First-principles data

At the LAK on r²SCAN geometries level, an O atom (bonded to 1 In, 1 Ga and 1 Zn; 2.98 Å from the defect) at an O vacancy (charge 0; the missing O was bonded to 1 In, 1 Ga and 2 Zn; nearest metals Ga at 1.6 Å, Zn at 1.9 Å, Zn at 2.5 Å, In at 2.5 Å and Ga at 3.5 Å) in amorphous InGaZnO4 (cooled at 3 K/ps) (remark: such values missed their lab check; a learned potential made the glass) shows a ¹⁷O quadrupole coupling C_Q (eQV_zz/h) of 4.59 MHz.